Sr3CuZn3 (Imm2) / DFT-r2SCAN / shear modulus 11 GPa / Young's modulus 30 GPa
rhombohedral Li4Pd2Sn (R-3m) / r²SCAN+rVV10 / shear modulus 24 GPa / Young's modulus 64 GPa
tetragonal Y2Pt2In (P4/mbm) / DFT-r2SCAN / shear modulus 37 GPa / Young's modulus 100 GPa
rhombohedral Y3ScO6 (R-3) / DFT-r2SCAN / shear modulus 68 GPa / Young's modulus 179 GPa
rhombohedral YBiO3 (R3c) / r²SCAN+rVV10 / shear modulus 22 GPa / Young's modulus 59 GPa
orthorhombic Y2AuGe (Amm2) / DFT-r2SCAN / shear modulus 50 GPa / Young's modulus 125 GPa
chalcopyrite GaAlAs2 / r²SCAN+rVV10 / shear modulus 46 GPa / Young's modulus 115 GPa
layered LiMoO2 (R-3m) / DFT-PBEsol / shear modulus 109 GPa / Young's modulus 273 GPa
tetragonal ZnIn2SnSb4 (I-4) / r²SCAN+rVV10 / shear modulus 25 GPa / Young's modulus 63 GPa
tetragonal Mg3Pt4Ga (I4/mmm) / DFT-r2SCAN / shear modulus 75 GPa / Young's modulus 194 GPa
zircon-type yttrium arsenate / DFT-r2SCAN / shear modulus 60 GPa / Young's modulus 157 GPa
rhombohedral Zr3O2 (R-3c) / DFT-r2SCAN / shear modulus 109 GPa / Young's modulus 274 GPa